Calculated properties

Within LC-ωPBE-D3(BJ)/SMD//B3LYP-D4 with no outer waters, the aqueous conversion of [MnF3(H2O)3]⁻ (distorted octahedral, sextet) to [MnF3(H2O)]⁻ (tetrahedral, sextet) (balanced by liquid water) (remark: not checked against measurements) is found to have a ΔG°(25 °C) of -27.2 kJ mol⁻¹.
Ta substituting for Si in 3C-SiC (F-43m, No. 216) (charge state +1) was studied in r2SCAN + T-matrix (remark: not checked against measurements; the defect's scattering is probably a little low; a weak resonance can come from the cell's size), where its ν$_{res}$ for phonon scattering equals 3.9 THz.
An O atom (bonded to 2 Ga and 2 Zn; 3.08 Å from the defect) at an O vacancy (charge 0; the missing O was bonded to 1 In, 1 Ga and 1 Zn; nearest metals Ga at 1.7 Å, In at 1.8 Å, Zn at 2.5 Å, Zn at 3.3 Å and Zn at 3.5 Å) in In-Ga-Zn oxide (amorphous, 1:3:6 metal atomic ratio) was studied in r²SCAN (remark: such values missed their lab check; a learned potential made the glass), where its ¹⁷O quadrupolar coupling constant C_Q equals -1.95 MHz and its quadrupolar asymmetry parameter η$_Q$ equals 0.40.
Within r2SCAN with semicore states, a Ga atom (bonded to 4 O at 1.80 to 1.96 Å) in amorphous InGaZnO4 of low density (5.53 g/cm³) (defect-free, quenched sample 3) (remark: such values missed their lab check; a learned potential made the glass) is found to have a nuclear quadrupole coupling constant C_Q of ⁷¹Ga of 19.5 MHz.
The reaction Si-O + H2O → Si-OH + H-O of one molecule with one Si-O bond in La$_2$Si$_2$O$_7$ with an amorphous structure (for cleavage of one typical Si–O bond of length 1.6 Å, Si center bound to 4 O, departing O bound to 1 Si and 2 La, angles at O of 124° and 134° to the bond) was studied in r2SCAN+rVV10 (remark: a learned potential made the glass; the highest of 3 saddles; a higher saddle may lie on the way), where its calculated E$_g$ (Γ point, TS) equals 4.87 eV.
Within rev-vdW-DF2, the decomposition of surface-bound PFO to surface-bound PF and oxygen adatom on Rh(211) (remark: not checked against measurements) is found to have a ΔE of reaction with adsorbates at infinite separation of -0.46 eV.
TiOsGe (Ima2, No. 46) (at the r2SCAN equilibrium geometry, lattice constants ordered c < a < b) was studied in r2SCAN + Boltzmann transport with a constant mean free path (remark: this method missed its lab check; the mean Hall coefficient's sign depends on the scattering that is assumed; the bands' parts of the mean Hall coefficient nearly cancel, so unequal scattering could change even its sign; so anisotropic that a polycrystal's value can lie far from the mean), where its normal Hall coefficient at 295 K (low field along a, negative for n-type conduction) equals -1.88 ×10⁻¹⁰ m³/C, its ordinary Hall coefficient for B ∥ b and ω$_{cτ}$ ≪ 1 at 295 K (R$_H$ < 0 for electrons) equals 12.2 ×10⁻¹⁰ m³/C, its ordinary Hall coefficient R$_0$ in the low-field limit (T = 295 K, H ∥ c, negative for electrons) equals -8.63 ×10⁻¹⁰ m³/C and its 295 K ordinary Hall coeff. (low field, avg. over directions, − for electrons, + for holes) equals 0.572 ×10⁻¹⁰ m³/C.
Within LC-ωPBE-D3(BJ)/SMD//B3LYP-D4 with no outer waters, the aqueous half-reaction [MoO3F(H2O)]⁻ + H⁺ + e⁻ ⇌ [MoOF(OH)3]⁻ (remark: the same calculation in ωB97M-V/SMD missed its lab check; the method's mean absolute error on like measurements is 0.44 V) is found to have an E°_red (vs. SHE) of 0.36 V.